Neutral N(i) in Al4InAu3Ca2 [P-4m2] (30-atom cell) was studied in rev-vdW-DF2, where its near-Fermi-level density of states (DOS, window half-width ≈ 0.4 eV) equals 0.406 states/eV per atom. Neutral V(Cl) in MoNa3Cl6 [P-31c] (40-atom cell) was studied in DSH, where its calculated largest Eg near the Fermi energy equals 4.370 eV, its calculated electronic gap between occupied and empty levels equals 4.370 eV, its net spin magnetic moment per cell equals 13 μ_B and its largest local magnetic moment (spin contribution) equals 2.950 μ_B. Within PET-MAD-S 1.6 (machine-learned potential), InIr2Zr [I4/mmm] is found to have an E_form of -0.72 eV/atom. Within PET-MAD-S 1.6 (machine-learned potential), FrScSe2 [P63/mmc] is found to have an E_form of -1.75 eV/atom. Al(Cd) (next to 4 Se) in Cd3Se2Te [P31m] (1 in 18) was studied in HSE06 (remark: doubtful: it includes the strain energy of another functional's geometry), where its substitution energy equals 0.67 eV. The (100) surface of rutile VO2 [P42/mnm] (11.3 Å film) was studied in PBEsol+U, where its work function Φ equals 5.99 eV. Experimentally, VO2 (P21/c) has a work function of 4.81 eV. Within LDA, the Mo3Ti5(110) surface [P4/mmm] (6.7 Å film) is found to have a work function Φ of 4.94 eV. Ge(Sn) in Sn2Ca6NF [I4/mmm] (1 in 6) was studied in PET-OMat-S (machine-learned potential), where its substitution energy equals 0.48 eV. the IrRu3(100) surface [Pmmn] (6.4 Å film) was studied in WC, where its work function Φ equals 5.30 eV. A neutral N interstitial in Y8GaTe4S3 [R-3m] (32-atom cell, from the pure elements) was studied in r2SCAN+SOC (remark: doubtful: it includes the strain energy of another functional's geometry), where its formation energy E_f equals -1.06 eV. Within HISS, the NiRh8(001) surface [I4/mmm] (3.8 Å film) is found to have a work function Φ of 5.19 eV. Within rev-vdW-DF2, Al3RuTa2 [P6_3/mmc] is found to have a near-Fermi-level density of states (DOS, window half-width ≈ 0.4 eV) of 0.646 states/eV per atom. Neutral B(i) in AgPd3Ba2Sb4 [P-4m2] (30-atom cell) was studied in HISS, where its near-Fermi-level density of states (DOS, window half-width ≈ 0.4 eV) equals 0.294 states/eV per atom. Within PBEsol, S(O) (next to 1 V) in V2CaO5 [Pmmn] (1 in 20) (remark: not the ground state) is found to have a substitution energy of 3.06 eV. the Pd2LaMgGe2(10-10) surface [P-3m1] (7.5 Å film) was studied in r²SCAN, where its surface energy γ equals 1.43 J m-2. Within r²SCAN, Cu(Pt) in SnPtHf6 [Pm-3] (1 in 4) is found to have a substitution energy of 2.54 eV.